Computed values

| Formula | Case | Theory | Remark | ΔBE(In 3d) relative to the In mean in the defect-free film [eV] |
|---|---|---|---|---|
| a-InGaZnO (In:Ga:Zn = 5:1:3) | In atom (neighbours O at 2.03, 2.09, 2.12 and 2.39 Å; H at 1.80 Å; nearest metal Zn at 3.25 Å; 1.8 Å from the defect) at an O vacancy holding two H (charge 0; as two H on metals; the missing O was bonded to 2 In, 1 Ga and 1 Zn; nearest metals Zn at 2.1 Å, Ga at 2.1 Å, In at 2.2 Å, In at 2.3 Å and In at 3.4 Å) | HSE06 ΔSCF on r2SCAN geometries | not checked against measurements; a learned potential made the glass | -0.38 |
| amorphous InGaZnO4 with a low mass density of 5.53 g cm⁻³ | In atom (neighbours O at 2.06, 2.19, 2.24 and 2.32 Å; H at 1.73 Å; nearest metal Zn at 2.94 Å; 1.73 Å from the defect) at an O vacancy with one H 4.3 Å away (charge +1; as H on metal; the missing O was bonded to 3 Ga and 1 Zn; the metals nearest to the vacant site are Ga at 2.1 Å, Zn at 2.2 Å, Ga at 2.4 Å, Ga at 2.5 Å and Ga at 3.1 Å) | LAK ΔSCF on r2SCAN geometries | not checked against measurements; a learned potential made the glass; the structure isn't a minimum in HSE06; without the cell's charged background, about 0.2 eV higher per unit of positive charge | 0.21 |